{"compound": "silicon (Si)", "system": "zinc-iron pair (Zn_Si–Fe_i), charge -1, spin 3/2, about C3v symmetry, nucleus: Si with 4 Si at 2.35 to 2.36 Å, 4.61 Å from the atom with the most spin, mean of 3 alike", "method": "DD-PBE0 on HSE06 geometries", "local spin population from Voronoi analysis [electrons]": 0.005}